First-principles data

Task: estimate the HSE06 hybrid DFT result for Ca on Ga's site in wurtzite GaN (P63mc) (charge 0, spin 1/2, about Cs symmetry, nucleus: Ga with 4 N at 1.92 to 1.98 Å, 1.98 Å from the atom with the most spin) (remark: the isotropic part lacks core polarization).
Answer: principal ⁶⁹Ga hyperfine value (smallest in size) -79.5 MHz, principal ⁶⁹Ga hyperfine value (middle in size) -83.3 MHz and principal ⁶⁹Ga hyperfine value (largest in size) -87.5 MHz